First-principles data

* WFePt2 (P4/mmm), (110) surface, 5.8 Å film: HSE work function 4.74 eV
* VWTaC3 (P3m1), (11-20) surface, 6.1 Å film: HISS+SOC work function 4.52 eV
* AgCuSb (I4/mmm), (001) surface, 12.6 Å film: GGA-PBEsol (remark: doubtful) work function 4.42 eV
* Sc₄Pd₂AuIn (No. 166), (112̄0) facet, 11.8 Å thick: HSE work function 3.70 eV
* Cu2Sn3, (0001) film, about 8 Å thick: GGA-PBEsol work function 4.12 eV
* Ba₂PtGa (No. 160), (112̄0) facet, 9.0 Å thick: MVS work function 2.49 eV
* Rb₄Hg₂O (No. 12), (110) facet, 12.4 Å thick: HSE work function 1.85 eV
* CoNi₂Au₃Sn₆ (No. 12), (100) facet, 12.7 Å thick: HSE03 work function 4.59 eV
* Co2AsTe2 (P63/mmc), sheet, 1 layer: r2SCAN+D3(BJ) work function 4.71 eV
* La₂RuIr₃ (No. 194), (101̄0) facet, 14.1 Å thick: r²SCAN work function 2.72 eV
* SrCaAg (No. 12), (010) facet, 8.7 Å thick: r²SCAN work function 2.76 eV
* Zr₄RhGa (No. 97), (100) facet, 16.6 Å thick: HSE12 work function 3.31 eV
* CuAl₅ (No. 123), (101) facet, 10.9 Å thick: GGA-PBEsol work function 4.21 eV
* Ir₅Pt (No. 65), (010) facet, 11.6 Å thick: r2SCAN+SOC work function 5.62 eV
* Ni₂SnSb (No. 59), (100) facet, 11.9 Å thick: MS1 work function 4.62 eV
* LiCo₆Ge₆ (No. 191), (101̄1) facet, 3.7 Å thick: HSE work function 4.72 eV
* Ag2Cu7 (Immm), (110) surface, 4.2 Å film: r²SCAN work function 4.66 eV
* AgF₃ (No. 62), (001) facet, 8.4 Å thick: r²SCAN work function 8.86 eV
* Ti₃TaNb (No. 12), (110) facet, 6.4 Å thick: HSE work function 3.54 eV
* Sc₄SbTe₃ (No. 139), (100) facet, 11.6 Å thick: DFT-LDA work function 3.89 eV
* V3Mo2Rh (P4/mmm), (101) surface, 8.6 Å film: BEEF-vdW work function 3.85 eV
* Cu₈Sn (No. 139), (110) facet, 11.0 Å thick: DFT-LDA work function 4.87 eV
* Hf₂TaGe₆ (No. 21), (001) facet, 20.7 Å thick: GGA-PBEsol work function 3.90 eV
* MnAl₅ (No. 189), (101̄0) facet, 8.1 Å thick: DFT-LDA work function 3.90 eV